| formula | space group | system | theory | shortest P-Ti distance [Å] | shortest P-Al distance [Å] | distance of P from the nearest ideal Al site (a vacated one) [Å] |
|---|---|---|---|---|---|---|
| tetragonal titanium trialuminide | I4/mmm | P at a vacancy trap on the Al sublattice, symmetry-distinct Al site of lowest energy, 4 P–Ti and 8 P–Al contacts | DFT (r2SCAN) | 2.52 | 2.92 | 0.00 |